| Formula | Space group | System | Method | Remark | Result |
|---|---|---|---|---|---|
| WSeTe | - | atomically thin sheet, bilayer, 180° twist, Te above a hollow site | HSE06@PBE | - | calculated band gap 1.37 eV |
| MgGeP2 (magnesium germanium phosphide) | #122 | - | GLLB-SC | - | hole mass (harmonic mean over directions) 0.326 m_e |
| ScInAlGaO6 | #146 | (2+2) SL | MACE-MPA-0 (machine-learned potential) | - | formation energy -2.59 eV/atom |
| In2Al2As2BiSb | #25 | (2+2) SL | rSCAN | doubtful: the gap is so narrow that the bands may be crossed or inverted | calculated band gap 0.14 eV |
| Hf3Zr3C2N2 | R32 | 1 + 1 superlattice | LDA | doubtful: it includes the strain energy of another functional's geometry | formation energy -1.25 eV/atom |
| Pt3Se4Te2 | - | sheet | LDA | doubtful | work function 5.52 eV |
| NbSbTe8 | P4/m | 2 + 2 superlattice | PBE | - | formation energy -0.12 eV/atom |
| Y3Si2F | #115 | - | PBE | - | formation energy -1.20 eV/atom |